We ran RPBE on rescaled rev-vdW-DF2 geometries on subsurface F interstitial at the Al-terminated NiAl(100) surface (7 F* per cell, areal density 10.6 nm⁻², weakest-binding one moved to its minimum-energy site 2.15–4.3 Å under the surface, other F* staying adsorbed) (remark: the same calculation in rev-vdW-DF2 missed its lab check on pure metals; reference state: metastable, as a structure with a displaced host atom lies lower) and found that its relative energy (on-surface fluorine taken as zero) is 4.33 eV.

When subsurface interstitial F under the Si-terminated hexagonal MoSi2(10-11) surface (the most weakly bound atom of an adsorbed layer of 5.6 F atoms/nm² (4 per cell), with the others left on the surface, most stable site up to 2.15 Å deep) is calculated with BEEF-vdW on rescaled rev-vdW-DF2 geometries (remark: the same calculation in rev-vdW-DF2 missed its lab check on pure metals; metastable, as a structure with a displaced host atom lies lower), the relative energy (on-surface fluorine taken as zero) is 4.94 eV.

We ran RPBE on rescaled rev-vdW-DF2 geometries on F at a subsurface interstitial site of Ru(0001) (3 F* per cell, areal density 5.2 nm⁻², weakest-binding one moved to its minimum-energy site 2.15–4.3 Å under the surface, other F* staying adsorbed) (remark: the same calculation in rev-vdW-DF2 missed its lab check on pure metals; metastable, as a structure with a displaced host atom lies lower) and found that its relative energy (on-surface fluorine taken as zero) is 6.35 eV.

When F at a subsurface interstitial site of Mo(111) (fluorine overlayer of 9.7 atoms/nm² (5 per cell), most loosely bound atom at its most stable interstitial site within a depth of 2.15 Å, others left adsorbed) is calculated with BEEF-vdW on rescaled rev-vdW-DF2 geometries (remark: the same calculation in rev-vdW-DF2 missed its lab check on pure metals; metastable, as a structure with another adatom moved lies lower), the relative energy (on-surface fluorine taken as zero) is 4.83 eV.